Calculated properties

LaPt3In3 (P6_3/m, no. 176) was studied in r2SCAN, where its real permittivity ε′ at 633 nm equals -4.4 and its dielectric loss factor ε″ at 633 nm wavelength equals 15.
Within r2SCAN, Zr2Ni3AuAl2 (P3m1, no. 156) is found to have a real permittivity ε′ at 633 nm of 13 and a dielectric loss factor ε″ at 633 nm wavelength of 14.
Cu4AgAu3 (I4/mmm, no. 139) was studied in r2SCAN, where its real permittivity ε′ at 633 nm equals -10 and its dielectric loss factor ε″ at 633 nm wavelength equals 6.5.
SrPt2GeSb (P2_1/m, no. 11) was studied in r2SCAN, where its real permittivity ε′ at 633 nm equals -6.5 and its dielectric loss factor ε″ at 633 nm wavelength equals 12.
Y2Ni4CuP3 (P-4m2, no. 115) was studied in r2SCAN, where its real permittivity ε′ at 633 nm equals -1.8 and its dielectric loss factor ε″ at 633 nm wavelength equals 13.
La2Zn2In (Cmmm, no. 65) was studied in r2SCAN, where its real permittivity ε′ at 633 nm equals -2.0 and its dielectric loss factor ε″ at 633 nm wavelength equals 21.
Within r2SCAN, Ag4Au5In (P4/mmm, no. 123) is found to have a real permittivity ε′ at 633 nm of -19 and a dielectric loss factor ε″ at 633 nm wavelength of 5.7.
Ti3ZnAl2 (P4/mmm, no. 123) was studied in r2SCAN, where its real permittivity ε′ at 633 nm equals -0.06 and its dielectric loss factor ε″ at 633 nm wavelength equals 18.
Within r2SCAN, Ca6Ir2Ag (Immm) is found to have a real permittivity ε′ at 633 nm of -5.3 and a dielectric loss factor ε″ at 633 nm wavelength of 14.
Within r2SCAN, Mg3Rh2IrSn3 (P-62m, no. 189) is found to have a real permittivity ε′ at 633 nm of 0.76 and a dielectric loss factor ε″ at 633 nm wavelength of 15.
LaPt2Au3 (P6/mmm, no. 191) was studied in r2SCAN, where its real permittivity ε′ at 633 nm equals -4.6 and its dielectric loss factor ε″ at 633 nm wavelength equals 18.
YAl4Sn (F-43m) was studied in r2SCAN, where its real permittivity ε′ at 633 nm equals -21 and its dielectric loss factor ε″ at 633 nm wavelength equals 26.
Within r2SCAN+rVV10, La2Pt2Te (P4/mbm, no. 127) is found to have a real permittivity ε′ at 633 nm of -0.18 and a dielectric loss factor ε″ at 633 nm wavelength of 17.
Au3Sb (Pnma, no. 62) was studied in r2SCAN, where its real permittivity ε′ at 633 nm equals -18 and its dielectric loss factor ε″ at 633 nm wavelength equals 24.
Ni4RhCu4 (I4/mmm, no. 139) was studied in r2SCAN, where its real permittivity ε′ at 633 nm equals -13 and its dielectric loss factor ε″ at 633 nm wavelength equals 17.
Within r2SCAN+rVV10, Sc2BiTe (Pbcm, no. 57) is found to have a real permittivity ε′ at 633 nm of 8.4 and a dielectric loss factor ε″ at 633 nm wavelength of 10.
Sn4Te2SeS (P2/m, no. 10) was studied in r2SCAN+rVV10, where its real permittivity ε′ at 633 nm equals -2.2 and its dielectric loss factor ε″ at 633 nm wavelength equals 58.
Rh4Pt5Zn (P4/mmm) was studied in r2SCAN, where its real permittivity ε′ at 633 nm equals -23 and its dielectric loss factor ε″ at 633 nm wavelength equals 25.
Within r2SCAN, Mg2ZnGa3 (Cm, no. 8) is found to have a real permittivity ε′ at 633 nm of -3.6 and a dielectric loss factor ε″ at 633 nm wavelength of 53.
Pd12Ga3Sb (P4/mmm, no. 123) was studied in r2SCAN, where its real permittivity ε′ at 633 nm equals -5.6 and its dielectric loss factor ε″ at 633 nm wavelength equals 30.
AuCu3-type ThSn3 (Pm-3m, no. 221) was studied in r2SCAN, where its real permittivity ε′ at 633 nm equals -8.0 and its dielectric loss factor ε″ at 633 nm wavelength equals 28.
Within r2SCAN, Mg2Cu3 (Cmce) is found to have a real permittivity ε′ at 633 nm of -19 and a dielectric loss factor ε″ at 633 nm wavelength of 8.0.
Within r2SCAN, ScHfPtZn (F-43m, no. 216) is found to have a real permittivity ε′ at 633 nm of -2.6 and a dielectric loss factor ε″ at 633 nm wavelength of 9.0.
Zr4AuAlN2 (P-6m2, no. 187) was studied in r2SCAN, where its real permittivity ε′ at 633 nm equals 0.77 and its dielectric loss factor ε″ at 633 nm wavelength equals 18.